Calculated properties

orthorhombic Ga2Se2S [Imm2]; r²SCAN+rVV10; volume per atom 24 Å³ per atom
LaAuAl [Imm2]; r²SCAN; aluminum 3p occupation number per atom 2.3; normalized first moment of the occupied Al 3p projected density of states about EF -2.18 eV
rhombohedral In6MoO12 [R-3]; r²SCAN shifted to the HSE06 gap; photon energy at which the direct absorption coefficient reaches 1 μm⁻¹ 3.76 eV; theoretical absorption threshold measured from the band-gap energy 0.09 eV; photon energy at which the direct absorption coefficient reaches 10 μm⁻¹ 3.88 eV; direct optical absorption coefficient α at λ = 589 nm 0.00 per μm; ideal solar conversion efficiency of a 0.5 micron thick PV cell without phonon-assisted absorption 0.4 %
spinel MnRh2O4; r²SCAN+U; average Bader volume per Mn atom 12.5 Å3; average Bader volume per Rh atom 11.8 Å3; average Bader volume per O atom 11.1 Å3
AgOsCl5 [C2/c]; r²SCAN+rVV10; electron effective mass at 5° from the normal to the ab plane 8.3 m0; effective electron mass in the b direction 16 m0; electron effective mass at 5° from the a axis 19 m0
trigonal RbTlNpBr6 [P-31c]; r²SCAN+rVV10; saturation magnetization 0.099 T
orthorhombic Ni2RuPt3 [Cmmm], 99Ru Mössbauer effect; r²SCAN; δIS (Ru, rel. to Ru metal) -0.26 mm/s; Ru Mössbauer quadrupole coupling constant e²qQ 0.11 mm/s; EFG Vzz (Ru) 1.40 ×10²¹ V/m²; EFG asymmetry parameter η at the Ru site 0.34
Na3Cd2OsO6 [C2/m]; r²SCAN; separation of the two highest valence bands in the VBM spin channel 0.09 eV
Ca2AlTiO6 [P21/c]; HSE; theoretical band gap in one spin channel 5.37 eV
ZnTiO3 [R-3c]; r²SCAN; energy separation ΔE to the next valence band 0.00 eV
monoclinic Na2ZnSiO4 [Pc]; r²SCAN; shear modulus μ 34.6 GPa; modulus of elasticity in tension 91.3 GPa; Poisson ratio 0.32; theoretical density 3.39 g/cc; bulk modulus −V(∂P/∂V) 83.2 GPa; universal anisotropic index 0.95; vs experiment: density 3.4 g/cm³ (single crystal)
tetragonal Ra3Bi2O6 [I4/mmm]; r²SCAN; electronic band gap at the r2SCAN level without SOC 0.93 eV
tetragonal CaY3Si8 [P-4m2]; r²SCAN; unscreened plasma frequency 4.65 eV; Fermi velocity vF (rms) 6.89 ×10⁵ m/s; ρ0λ product 16.8 ×10⁻¹⁶ Ω m²; smallest principal plasma frequency 3.44 eV; largest principal plasma frequency 5.15 eV; ρ × λ (best axis) 14.0 ×10⁻¹⁶ Ω m²
Hf3IrCu2 [P-3m1]; r²SCAN; imaginary part of the interband dielectric function at 3 eV 8.2; imaginary part of the interband dielectric function at 5 eV 12
tetragonal FeCo3 [I4/mmm]; r²SCAN; maximum ρλ over the transport axes 8.75 ×10⁻¹⁶ Ω m²; current spin polarisation P 52 %
tetragonal Ca5MgZn4 [P4/mmm]; r²SCAN; volume-specific absorption cross-section σ_abs/V of a small sphere in H₂O (400–700 nm) 33 μm²/μm³; volume-specific absorption cross-section σ_abs/V of a small sphere in H₂O (700–1350 nm) 7.7 μm²/μm³